Computed values

ωB97M-V/SMD//B3LYP-D4 predicts that the aqueous cleavage of the Hf-O bond of Hf(OH)3-OHf(OH)3 (a cluster model of HfO2) by OH⁻ (1 further explicit water, etchant at 1 mol/L, hydrolysis) (remark: this method missed its lab check; the metal has fewer neighbors than in many solids, so may react far more easily than its film; the metal may hold too few waters; with so few waters the separated reactants lie too high, so the etchant seems too reactive; ωB97M-V's barriers on metals are below measured ones; forms with a further bridge, which can be much lower, were left out) has a Gibbs free energy barrier at 25 °C (largest rise from the reactants or any preceding minimum) of 59.3 kJ mol⁻¹ and a log10(k$_{Eyring}$/s⁻¹) per bond at 25 °C with 1 mol/L etchant of 2.4.
LAK on r2SCAN geometries predicts that an O atom (bonded to 2 In and 1 Ga; to 3 In and 1 Ga without the defect; 3.61 Å from the defect) at interstitial H (charge +1; as a hydroxyl; nearest metals In at 2.6 Å, Zn at 2.6 Å, In at 2.7 Å, In at 2.8 Å and Ga at 3.2 Å) in amorphous InGaZnO_x (In/Ga/Zn molar ratio 4/1/1) (remark: such values missed their lab check; a learned potential made the glass) has a ¹⁷O QCC (C_Q) of -3.08 MHz.
HSE predicts that substitutional N on the O site in bromellite (BeO) has a d$_{NN}$(N–O) at q = +4 of 1.30 angstrom, a N off-site displacement, q = +4 of 1.61 angstrom, a d$_{NN}$(N–O) at q = +3 of 1.26 angstrom, a N off-site displacement, q = +3 of 1.27 angstrom, a d$_{NN}$(N–O) at q = +2 of 1.43 angstrom and a N off-site displacement, q = +2 of 0.72 angstrom.
RPA on r2SCAN's orbitals gives a single K impurity atom in fluorosilicate glass (FSG) (SiOF) with 7% F (q = +1, mean over supercells) (remark: not checked against measurements; the glass is a bond-switching model; from 1 of 3 cells) a change in the 10 Å migration barrier from the lowest site, relative to r2SCAN of -0.03 eV.
r²SCAN predicts that substitutional Ge on the Al site in MgAl$_2$O$_4$ spinel has a d$_{NN}$(Ge–O) at q = +1 of 1.90 angstrom and a Ge off-site displacement, q = +1 of 0.00 angstrom.
transition-state theory on optB88-vdW//r2SCAN+rVV10 gives the reaction O-H* + AlMe3 → O-AlMe2* + CH4 (AlMe3 = trimethylaluminium) at a full inhibitor layer of (dimethylamino)trimethylsilane (bound by SiMe3(NMe2) + H* → SiC3H9* + C2H7N; 2.7 per nm²), less one molecule per cell, on amorphous Al2O3 with 7.2 OH per nm² (1.11 nm² cell, gas at 10 Pa) (remark: not checked against measurements; one patch of a glass that a learned potential made; the slab has a lower form; with estimated vibrations) a log10 of the net rate per site in s⁻¹ at 150 °C, for this reaction in the absence of competing ones of 4.5, a log10 of the net rate per site in s⁻¹ at 250 °C, for this reaction in the absence of competing ones of 4.4 and a log10 of the net rate per site in s⁻¹ at 350 °C, for this reaction in the absence of competing ones of 4.4.
r2SCAN-D4//ωB97X-D3(BJ) predicts that the reactant complex of the gas-phase reaction Zr(N(CH3)2)4 + cyclo[OSiH2OSiH2] → Zr(OSiH2OSiH2N(CH3)2)(N(CH3)2)3 (singlet; second reactant: a molecular model of a siloxane ring of two Si; surface modeled: silica) (remark: not checked against measurements) has a H$_{rel}$ (298 K, separated reactants as zero) of -73.7 kJ mol⁻¹.
PBEsol ΔSCF on r2SCAN+rVV10 geometries gives a surface Ru atom (bonded to H and 9 Ru; level with the adsorbate-free surface's top heavy atom; one of 6 alike) beside reacted PH3 (split into P (on Ru) and 3 × H (on Ru)) on bare Ru(0001) (coverage 0.99 per nm²) (remark: its lab check passed, but had no case like this; other products may be lower) a Ru 3d5/2 binding energy (referenced to the Fermi level, calibrated to one measured line) of 279.71 eV and an E$_B$(Ru 3d5/2) − E$_B$(substrate Ru 3d5/2) of -0.28 eV.
HSE06 + transition-state theory with r2SCAN prefactors predicts that interstitial H in amorphous Ga-Zn oxide (Ga:Zn = 1:5) (150-atom sample no. 7) (remark: a learned potential made the glass; the activation energy is too high, to judge by measurements) has a log10 D (cm²/s) at 100 °C, q = +1 of -19.2, a log10 D (cm²/s) at 200 °C, q = +1 of -15.4, a log10 D (cm²/s) at 300 °C, q = +1 of -12.9 and a log10 D (cm²/s) at 400 °C, q = +1 of -11.1.
r2SCAN on HSE06 geometries predicts that substitutional Al on the Ti site in tetragonal SrTiO$_3$ (charge +1, spin 1, about C1 symmetry, nucleus: Sr with 12 O at 2.66 to 2.86 Å, 2.84 Å from the atom with the most spin) (remark: some of the distortion may be the host's own; the isotropic part lacks core polarization) has an isotropic hyperfine interaction constant A$_{iso}$ for ⁸⁷Sr of 3.53 MHz and a ⁸⁷Sr anisotropic hyperfine coupling b (A∥ = a + 2b) of -0.13 MHz.
DD-RSH-CAM predicts that substitutional Si on the Li site in ferroelectric LiNbO$_3$ in #161 has a trap level E$_t$ − E$_v$ (3+/+) of 5.08 eV and a trap depth E$_c$ − E$_t$ (3+/+) of 1.22 eV.
ωB97M-V/SMD//B3LYP-D4 gives the breaking of the silicon-silicon bond in Si(OH)F$_2$-SiH$_3$ (a molecular model of silicon) by liquid water (neat H₂O, associative path, 3 added explicit H₂O) (remark: this method missed its lab check; the change with temperature is unreliable) a Gibbs free energy barrier at 80 °C (largest rise from the reactants or any preceding minimum) of 102.5 kJ mol⁻¹, a log10 of the Eyring rate constant per bond (s⁻¹) in pure water at 80 °C of -2.3, a Gibbs free energy barrier at 160 °C (largest rise from the reactants or any preceding minimum) of 116.2 kJ mol⁻¹ and a log10 of the Eyring rate constant per bond (s⁻¹) in pure water at 160 °C of -1.1.